Relaxed structures from a DFT study of Mg on Ga's site at the threading edge (a-type) dislocation in GaN (P63mc)

They can include metastable forms and reference structures, such as a clean host or a free molecule. Learned potentials proposed many of the starting structures, and made any amorphous part.

The defect in the dipole's cell (Ga339MgN340, charge -1), relaxed in r2SCAN:
680
Lattice="27.1075 0 -0.0001 1.6682 27.6389 -0.0003 0 0 10.3674" pbc="T T T"
Ga 19.496 0.19 0.002
Ga 22.862 0.25 0.001
Ga 16.138 0.265 0.002
Ga 26.258 0.396 0.001
Ga 12.736 0.463 0.002
Ga 2.556 0.565 0
Ga 5.956 0.696 0.001
Ga 9.33 0.656 0.001
Ga 17.85 2.929 0
Ga 21.165 2.912 0
Ga 14.511 3.042 0
Ga 11.109 3.249 -0.001
Ga 7.649 3.452 0
Ga 18.023 8.412 -0.001
Ga 14.928 8.532 0
Ga 11.911 8.736 -0.001
Ga 4.507 17.38 0
Ga 7.602 17.425 -0.001
Ga 10.691 17.37 -0.001
Ga 18.39 19.697 0.007
Ga 23.838 19.756 -0.001
Ga 15.418 19.943 -0.001
Ga 26.862 19.953 -0.001
Ga 2.869 20.093 -0.001
Ga 12.329 20.093 -0.001
Ga 6.025 20.17 -0.001
Ga 9.188 20.171 -0.001
Ga 17.566 22.534 0.026
Ga 24.769 22.554 0
Ga 14.2 22.745 0.001
Ga 19.46 25.107 0.011
Ga 22.885 25.139 0.01
Ga 16.034 25.321 0.007
Ga 26.306 25.302 0.001
Ga 2.593 25.47 0
Ga 12.64 25.517 0
Ga 5.959 25.593 -0.001
Ga 9.295 25.614 0
Ga 21.088 19.22 0.12
Ga 21.342 22.373 0.058
N 18.022 8.418 1.948
N 21.157 8.383 1.947
N 24.295 8.442 1.947
N 14.923 8.545 1.947
N 27.399 8.592 1.946
N 3.309 8.815 1.935
N 11.903 8.756 1.941
N 6.124 9.205 1.887
N 9.082 9.157 1.894
N 19.618 11.169 1.937
N 22.686 11.182 1.938
N 16.573 11.285 1.939
N 25.727 11.326 1.94
N 13.581 11.504 1.939
N 1.614 11.553 1.938
N 4.55 11.84 1.923
N 10.653 11.8 1.926
N 7.609 11.939 1.92
N 21.148 13.921 1.925
N 18.124 14.006 1.927
N 24.158 14.052 1.931
N 15.149 14.25 1.935
N 27.134 14.3 1.937
N 3.008 14.535 1.935
N 12.182 14.504 1.935
N 6.06 14.661 1.933
N 9.145 14.652 1.934
N 19.65 16.679 1.905
N 22.612 16.748 1.914
N 16.704 16.978 1.93
N 25.55 17.044 1.933
N 13.732 17.234 1.937
N 1.443 17.255 1.939
N 4.503 17.389 1.941
N 7.6 17.432 1.941
N 10.691 17.381 1.94
N 21.07 19.527 1.921
N 18.323 19.661 1.9
N 23.871 19.787 1.926
N 15.379 19.957 1.936
N 26.883 19.962 1.938
N 2.877 20.094 1.944
N 12.31 20.098 1.943
N 6.025 20.168 1.946
N 9.181 20.171 1.946
N 16.143 0.242 1.969
N 19.499 0.17 1.969
N 22.868 0.231 1.967
N 12.735 0.44 1.968
N 26.26 0.366 1.964
N 2.556 0.533 1.965
N 9.328 0.638 1.972
N 5.956 0.676 1.971
N 17.851 2.913 1.963
N 21.165 2.894 1.963
N 14.512 3.02 1.966
N 24.502 2.966 1.962
N 0.768 3.101 1.963
N 11.109 3.222 1.97
N 4.184 3.285 1.968
N 7.649 3.443 1.983
N 19.533 5.624 1.958
N 22.794 5.639 1.957
N 16.27 5.687 1.96
N 26.078 5.732 1.958
N 12.97 5.832 1.965
N 2.296 5.894 1.962
N 9.568 6.104 1.977
N 5.712 6.166 1.973
N 21.412 22.376 1.972
N 17.509 22.529 1.951
N 24.804 22.539 1.959
N 14.175 22.733 1.958
N 28.149 22.715 1.954
N 4.342 22.841 1.955
N 7.618 22.894 1.956
N 10.887 22.859 1.956
N 19.478 25.078 1.979
N 22.908 25.135 1.976
N 16.021 25.311 1.969
N 26.317 25.278 1.963
N 2.597 25.442 1.961
N 12.633 25.5 1.964
N 5.958 25.571 1.962
N 9.291 25.596 1.964
Mg 19.394 21.39 2.482
Ga 19.501 2.017 2.593
Ga 16.164 2.089 2.593
Ga 22.846 2.068 2.593
Ga 26.216 2.2 2.594
Ga 12.775 2.28 2.596
Ga 2.511 2.371 2.595
Ga 5.94 2.534 2.598
Ga 9.349 2.495 2.599
Ga 21.165 4.734 2.592
Ga 17.887 4.753 2.593
Ga 24.456 4.802 2.592
Ga 0.672 4.934 2.592
Ga 14.588 4.86 2.593
Ga 4.068 5.122 2.595
Ga 11.216 5.06 2.599
Ga 7.669 5.307 2.637
Ga 16.429 7.525 2.594
Ga 19.578 7.463 2.593
Ga 22.743 7.478 2.593
Ga 25.898 7.567 2.593
Ga 1.895 7.714 2.593
Ga 13.327 7.66 2.595
Ga 4.899 7.923 2.592
Ga 10.309 7.873 2.597
Ga 21.154 10.217 2.591
Ga 18.062 10.254 2.592
Ga 24.246 10.278 2.592
Ga 15.009 10.386 2.592
Ga 27.296 10.432 2.591
Ga 12.015 10.602 2.59
Ga 3.183 10.653 2.588
Ga 6.1 10.99 2.587
Ga 9.099 10.956 2.59
Ga 19.613 12.994 2.586
Ga 22.684 13.007 2.587
Ga 16.572 13.119 2.587
Ga 25.714 13.162 2.587
Ga 1.59 13.397 2.587
Ga 13.592 13.35 2.587
Ga 10.628 13.617 2.59
Ga 4.565 13.65 2.59
Ga 7.601 13.739 2.59
Ga 21.143 15.731 2.579
Ga 18.1 15.828 2.576
Ga 24.159 15.879 2.58
Ga 15.151 16.097 2.584
Ga 27.114 16.146 2.586
Ga 12.176 16.337 2.589
Ga 3.007 16.363 2.59
Ga 6.062 16.481 2.591
Ga 9.136 16.473 2.591
Ga 19.636 18.492 2.551
Ga 22.542 18.572 2.562
Ga 16.799 18.836 2.573
Ga 25.433 18.89 2.583
Ga 1.361 19.09 2.588
Ga 13.814 19.077 2.587
Ga 4.469 19.219 2.589
Ga 10.732 19.213 2.589
Ga 7.605 19.261 2.59
Ga 23.141 21.544 2.579
Ga 15.824 21.767 2.566
Ga 26.527 21.77 2.58
Ga 2.724 21.919 2.585
Ga 12.505 21.925 2.583
Ga 5.993 21.999 2.587
Ga 9.245 22.002 2.587
Ga 21.219 24.185 2.593
Ga 17.689 24.316 2.582
Ga 24.647 24.362 2.587
Ga 28.048 24.54 2.588
Ga 14.29 24.562 2.584
Ga 4.303 24.674 2.589
Ga 7.629 24.73 2.589
Ga 10.943 24.694 2.588
Ga 19.478 26.942 2.59
Ga 22.862 26.971 2.596
Ga 16.07 27.14 2.593
Ga 26.26 27.109 2.593
Ga 2.555 27.274 2.592
Ga 12.667 27.341 2.592
Ga 5.948 27.414 2.592
Ga 9.304 27.442 2.593
Ga 7.589 8.449 2.719
N 21.167 4.75 4.55
N 24.453 4.819 4.549
N 16.436 7.522 4.539
N 19.58 7.463 4.54
N 22.741 7.479 4.54
N 13.343 7.649 4.536
N 25.889 7.564 4.537
N 1.874 7.702 4.532
N 10.34 7.847 4.527
N 4.861 7.896 4.521
N 7.584 8.155 4.513
N 18.057 10.241 4.533
N 21.155 10.207 4.533
N 24.252 10.264 4.533
N 15.001 10.367 4.533
N 27.304 10.411 4.532
N 3.191 10.633 4.527
N 12.005 10.581 4.531
N 6.114 10.949 4.505
N 9.083 10.91 4.509
N 19.607 12.975 4.523
N 22.692 12.987 4.524
N 16.556 13.097 4.525
N 25.734 13.135 4.526
N 13.578 13.329 4.531
N 1.607 13.372 4.53
N 4.58 13.626 4.522
N 10.612 13.591 4.524
N 7.6 13.717 4.52
N 21.146 15.7 4.507
N 18.087 15.8 4.508
N 24.189 15.836 4.513
N 15.151 16.084 4.528
N 27.13 16.119 4.529
N 3.02 16.343 4.531
N 12.167 16.316 4.53
N 6.067 16.467 4.53
N 9.132 16.457 4.53
N 19.652 18.441 4.471
N 22.607 18.482 4.474
N 16.838 18.836 4.524
N 25.443 18.858 4.525
N 1.365 19.076 4.535
N 13.824 19.058 4.534
N 4.471 19.212 4.538
N 10.735 19.203 4.538
N 7.607 19.256 4.538
N 2.721 21.93 4.548
N 12.509 21.932 4.548
N 5.993 22.009 4.547
N 9.247 22.01 4.547
N 19.504 2.043 4.558
N 16.16 2.121 4.558
N 22.845 2.089 4.556
N 26.216 2.23 4.555
N 12.771 2.313 4.562
N 2.511 2.404 4.559
N 9.344 2.521 4.57
N 5.94 2.559 4.569
N 17.889 4.769 4.551
N 14.592 4.88 4.554
N 0.665 4.955 4.551
N 4.061 5.148 4.559
N 11.217 5.086 4.563
N 7.657 5.32 4.595
N 19.265 21.499 4.639
N 23.138 21.512 4.564
N 15.82 21.773 4.552
N 26.518 21.777 4.552
N 21.163 24.198 4.578
N 17.695 24.389 4.56
N 24.636 24.388 4.557
N 14.286 24.593 4.553
N 28.046 24.569 4.552
N 4.304 24.699 4.552
N 10.941 24.716 4.553
N 7.629 24.75 4.553
N 19.473 26.989 4.561
N 22.853 26.981 4.566
N 26.259 27.139 4.557
N 16.065 27.176 4.561
N 2.557 27.308 4.556
N 5.95 27.442 4.558
N 12.661 27.372 4.56
N 9.301 27.467 4.56
Ga 19.495 0.189 5.185
Ga 22.857 0.242 5.185
Ga 16.136 0.269 5.184
Ga 26.256 0.394 5.185
Ga 12.736 0.463 5.185
Ga 2.556 0.564 5.184
Ga 5.957 0.695 5.184
Ga 9.331 0.656 5.184
Ga 17.85 2.929 5.183
Ga 21.165 2.912 5.183
Ga 14.511 3.043 5.183
Ga 24.499 2.985 5.183
Ga 0.765 3.129 5.182
Ga 11.109 3.249 5.183
Ga 4.184 3.317 5.181
Ga 7.649 3.452 5.184
Ga 19.535 5.632 5.181
Ga 22.792 5.649 5.181
Ga 16.275 5.694 5.18
Ga 26.072 5.741 5.178
Ga 12.977 5.841 5.176
Ga 2.288 5.904 5.172
Ga 9.568 6.124 5.173
Ga 5.717 6.196 5.17
Ga 18.023 8.412 5.183
Ga 21.157 8.38 5.182
Ga 24.293 8.436 5.182
Ga 14.928 8.533 5.184
Ga 27.393 8.577 5.182
Ga 11.911 8.736 5.183
Ga 3.299 8.793 5.18
Ga 6.15 9.15 5.159
Ga 9.047 9.1 5.164
Ga 19.613 11.159 5.181
Ga 22.689 11.171 5.182
Ga 16.564 11.273 5.182
Ga 25.737 11.307 5.181
Ga 1.623 11.531 5.179
Ga 13.573 11.488 5.18
Ga 4.568 11.813 5.176
Ga 10.633 11.773 5.177
Ga 7.608 11.915 5.175
Ga 21.145 13.905 5.178
Ga 18.112 13.995 5.178
Ga 24.174 14.025 5.179
Ga 15.142 14.245 5.177
Ga 27.148 14.278 5.178
Ga 3.023 14.515 5.181
Ga 12.169 14.485 5.18
Ga 6.067 14.648 5.181
Ga 9.139 14.637 5.181
Ga 19.636 16.662 5.17
Ga 22.633 16.692 5.173
Ga 16.723 17.001 5.169
Ga 25.557 17.023 5.176
Ga 1.449 17.239 5.182
Ga 13.737 17.221 5.18
Ga 4.508 17.38 5.183
Ga 7.603 17.425 5.183
Ga 10.693 17.371 5.183
Ga 18.44 19.751 5.172
Ga 23.845 19.756 5.175
Ga 15.433 19.95 5.173
Ga 26.864 19.952 5.18
Ga 2.87 20.093 5.183
Ga 12.336 20.094 5.182
Ga 6.027 20.17 5.183
Ga 9.191 20.171 5.183
Ga 21.072 22.321 5.247
Ga 17.62 22.531 5.179
Ga 24.742 22.543 5.182
Ga 14.213 22.745 5.175
Ga 28.13 22.732 5.181
Ga 4.338 22.858 5.182
Ga 7.623 22.907 5.182
Ga 10.903 22.871 5.181
Ga 19.454 25.121 5.183
Ga 22.866 25.11 5.189
Ga 16.034 25.319 5.182
Ga 26.299 25.296 5.185
Ga 2.592 25.469 5.183
Ga 12.642 25.517 5.182
Ga 5.959 25.593 5.183
Ga 9.295 25.613 5.183
Ga 21.116 19.208 5.298
N 26.257 0.362 7.148
N 2.555 0.532 7.149
N 17.85 2.912 7.147
N 21.165 2.893 7.146
N 14.511 3.021 7.149
N 24.5 2.961 7.146
N 0.767 3.099 7.147
N 19.533 5.623 7.141
N 22.794 5.638 7.141
N 16.27 5.687 7.144
N 26.077 5.73 7.142
N 12.97 5.833 7.149
N 2.296 5.893 7.146
N 18.022 8.418 7.131
N 21.157 8.383 7.131
N 24.295 8.441 7.131
N 14.924 8.546 7.131
N 27.399 8.59 7.129
N 3.309 8.814 7.119
N 11.903 8.758 7.125
N 6.124 9.205 7.071
N 9.082 9.158 7.078
N 19.618 11.17 7.121
N 22.686 11.182 7.122
N 16.574 11.288 7.123
N 25.728 11.323 7.123
N 13.583 11.508 7.123
N 1.614 11.552 7.122
N 4.55 11.84 7.106
N 10.654 11.801 7.109
N 7.61 11.939 7.103
N 21.146 13.921 7.108
N 18.126 14.012 7.111
N 24.162 14.043 7.113
N 15.156 14.262 7.12
N 27.135 14.298 7.121
N 3.009 14.535 7.119
N 12.185 14.506 7.119
N 6.061 14.661 7.117
N 9.146 14.652 7.117
N 19.651 16.694 7.088
N 22.623 16.725 7.095
N 16.726 17.007 7.109
N 25.552 17.04 7.118
N 13.74 17.238 7.121
N 1.444 17.255 7.122
N 4.504 17.389 7.124
N 7.603 17.432 7.125
N 10.695 17.382 7.124
N 21.12 19.482 7.095
N 18.38 19.746 7.112
N 23.878 19.772 7.11
N 15.398 19.96 7.114
N 26.884 19.961 7.12
N 2.878 20.094 7.128
N 12.32 20.099 7.126
N 6.027 20.168 7.13
N 9.185 20.171 7.13
N 24.759 22.526 7.146
N 14.187 22.735 7.137
N 28.138 22.712 7.139
N 4.34 22.84 7.139
N 7.619 22.894 7.139
N 10.892 22.859 7.139
N 16.027 25.299 7.149
N 26.305 25.268 7.148
N 2.593 25.44 7.144
N 12.635 25.498 7.147
N 5.957 25.57 7.146
N 9.291 25.595 7.147
N 16.14 0.245 7.153
N 19.496 0.169 7.152
N 22.859 0.218 7.151
N 12.736 0.436 7.152
N 9.329 0.637 7.155
N 5.955 0.675 7.155
N 11.11 3.221 7.154
N 4.184 3.284 7.152
N 7.649 3.443 7.167
N 9.568 6.104 7.16
N 5.712 6.165 7.157
N 21.19 22.321 7.204
N 17.563 22.522 7.157
N 19.461 25.097 7.158
N 22.877 25.1 7.158
Ga 19.676 18.503 7.743
Ga 23.088 21.501 7.735
Ga 19.502 2.016 7.777
Ga 16.162 2.091 7.778
Ga 22.843 2.062 7.776
Ga 26.214 2.197 7.777
Ga 12.775 2.279 7.78
Ga 2.51 2.37 7.779
Ga 5.94 2.534 7.782
Ga 9.349 2.495 7.783
Ga 21.165 4.733 7.776
Ga 17.887 4.753 7.776
Ga 24.455 4.799 7.775
Ga 0.671 4.933 7.775
Ga 14.588 4.86 7.777
Ga 4.068 5.122 7.779
Ga 11.216 5.06 7.782
Ga 7.669 5.307 7.82
Ga 16.429 7.526 7.778
Ga 19.577 7.462 7.777
Ga 22.743 7.477 7.776
Ga 25.897 7.566 7.776
Ga 1.895 7.713 7.777
Ga 13.327 7.661 7.779
Ga 4.9 7.923 7.776
Ga 10.31 7.873 7.78
Ga 21.154 10.217 7.775
Ga 18.062 10.254 7.775
Ga 24.246 10.277 7.775
Ga 15.011 10.388 7.776
Ga 27.297 10.43 7.775
Ga 12.017 10.604 7.773
Ga 3.184 10.653 7.771
Ga 6.101 10.991 7.771
Ga 9.1 10.956 7.773
Ga 19.613 12.995 7.77
Ga 22.683 13.006 7.771
Ga 16.574 13.123 7.77
Ga 25.717 13.158 7.772
Ga 1.591 13.396 7.771
Ga 13.597 13.357 7.77
Ga 10.63 13.619 7.774
Ga 4.566 13.65 7.773
Ga 7.603 13.74 7.774
Ga 21.142 15.73 7.761
Ga 18.106 15.835 7.761
Ga 24.168 15.865 7.765
Ga 15.165 16.112 7.766
Ga 27.117 16.144 7.769
Ga 12.182 16.339 7.773
Ga 3.008 16.363 7.773
Ga 6.064 16.481 7.774
Ga 9.139 16.473 7.774
Ga 22.573 18.536 7.752
Ga 16.82 18.856 7.76
Ga 25.441 18.886 7.768
Ga 1.362 19.091 7.771
Ga 13.824 19.078 7.77
Ga 4.47 19.219 7.773
Ga 10.737 19.214 7.773
Ga 7.607 19.261 7.773
Ga 19.191 21.452 7.79
Ga 15.804 21.762 7.761
Ga 26.51 21.766 7.758
Ga 2.719 21.919 7.768
Ga 12.508 21.925 7.767
Ga 5.992 21.999 7.771
Ga 9.247 22.002 7.771
Ga 21.17 24.182 7.774
Ga 17.694 24.348 7.777
Ga 24.631 24.351 7.77
Ga 28.043 24.537 7.771
Ga 14.289 24.563 7.772
Ga 4.302 24.673 7.772
Ga 7.629 24.73 7.773
Ga 10.944 24.694 7.773
Ga 19.475 26.953 7.778
Ga 22.852 26.954 7.773
Ga 16.07 27.137 7.776
Ga 26.255 27.102 7.775
Ga 2.554 27.272 7.776
Ga 12.667 27.34 7.776
Ga 5.948 27.413 7.776
Ga 9.304 27.441 7.776
Ga 7.59 8.45 7.903
N 19.504 2.043 9.741
N 16.16 2.119 9.742
N 22.847 2.093 9.738
N 26.216 2.231 9.738
N 12.771 2.312 9.745
N 2.511 2.405 9.742
N 17.889 4.769 9.735
N 21.167 4.751 9.734
N 24.454 4.82 9.733
N 14.592 4.879 9.737
N 0.665 4.956 9.734
N 4.061 5.148 9.743
N 11.217 5.085 9.747
N 16.436 7.521 9.723
N 19.58 7.463 9.724
N 22.741 7.479 9.723
N 13.343 7.648 9.719
N 25.889 7.565 9.721
N 1.874 7.703 9.715
N 10.34 7.847 9.711
N 4.861 7.896 9.704
N 7.583 8.155 9.697
N 18.057 10.24 9.717
N 21.155 10.207 9.716
N 24.252 10.265 9.716
N 15.001 10.366 9.717
N 27.304 10.412 9.716
N 3.19 10.633 9.711
N 12.005 10.58 9.714
N 6.113 10.949 9.688
N 9.082 10.909 9.693
N 19.606 12.975 9.706
N 22.692 12.988 9.707
N 16.554 13.095 9.708
N 25.733 13.136 9.711
N 13.575 13.327 9.713
N 1.607 13.373 9.714
N 4.579 13.627 9.706
N 10.611 13.59 9.708
N 7.599 13.717 9.703
N 21.145 15.7 9.689
N 18.082 15.797 9.692
N 24.184 15.84 9.699
N 15.144 16.077 9.707
N 27.128 16.121 9.713
N 3.018 16.344 9.714
N 12.164 16.314 9.714
N 6.066 16.467 9.714
N 9.131 16.457 9.714
N 19.642 18.434 9.65
N 22.591 18.493 9.672
N 16.804 18.814 9.69
N 25.436 18.863 9.71
N 1.362 19.076 9.719
N 13.813 19.055 9.716
N 4.47 19.212 9.721
N 10.731 19.202 9.72
N 7.605 19.255 9.722
N 23.136 21.528 9.723
N 15.792 21.764 9.726
N 26.518 21.777 9.729
N 2.72 21.93 9.73
N 12.502 21.931 9.73
N 5.991 22.009 9.73
N 9.244 22.01 9.73
N 17.695 24.389 9.742
N 24.641 24.393 9.74
N 14.284 24.592 9.738
N 28.047 24.569 9.735
N 4.304 24.699 9.736
N 10.94 24.716 9.737
N 7.628 24.751 9.736
N 19.476 26.981 9.75
N 22.858 26.993 9.743
N 26.261 27.142 9.739
N 16.064 27.176 9.743
N 2.557 27.309 9.739
N 5.95 27.442 9.742
N 12.66 27.372 9.744
N 9.301 27.467 9.743
N 9.344 2.521 9.753
N 5.94 2.559 9.752
N 7.657 5.32 9.778
N 19.189 21.464 9.77
N 21.188 24.218 9.751
Ga 6.15 9.15 10.342
Ga 9.047 9.1 10.347
Ga 24.5 2.987 10.366
Ga 0.765 3.13 10.365
Ga 4.184 3.318 10.365
Ga 19.535 5.632 10.365
Ga 22.793 5.649 10.364
Ga 16.275 5.694 10.364
Ga 26.072 5.742 10.362
Ga 12.977 5.841 10.36
Ga 2.289 5.904 10.356
Ga 9.568 6.124 10.357
Ga 5.717 6.196 10.353
Ga 21.157 8.38 10.366
Ga 24.293 8.437 10.365
Ga 27.393 8.578 10.365
Ga 3.299 8.793 10.363
Ga 19.613 11.159 10.365
Ga 22.689 11.171 10.365
Ga 16.563 11.272 10.365
Ga 25.736 11.309 10.365
Ga 1.622 11.532 10.363
Ga 13.572 11.486 10.363
Ga 4.567 11.813 10.36
Ga 10.633 11.772 10.361
Ga 7.608 11.915 10.359
Ga 21.145 13.906 10.362
Ga 18.11 13.992 10.362
Ga 24.172 14.027 10.364
Ga 15.139 14.24 10.36
Ga 27.148 14.279 10.362
Ga 3.023 14.515 10.364
Ga 12.168 14.484 10.364
Ga 6.067 14.647 10.364
Ga 9.138 14.637 10.364
Ga 19.632 16.656 10.356
Ga 22.626 16.697 10.361
Ga 16.712 16.988 10.36
Ga 25.555 17.025 10.361
Ga 1.448 17.24 10.366
Ga 13.733 17.219 10.364
Ga 28.133 22.733 10.364
Ga 4.338 22.858 10.365
Ga 7.621 22.908 10.366
Ga 10.898 22.871 10.365
